{"compound": "C4H9Cl2F3O3PSeSb", "space_group": "P21/c", "system": "lattice fixed to that of C4H9Cl2F3O3PSSb", "method": "vdW-DF-cx", "average electron effective mass [m_0]": 2.18}
{"compound": "PtFeTaTi", "space_group": "F-43m", "method": "DFT (PBEsol)", "heat of formation [eV per atom]": -0.37}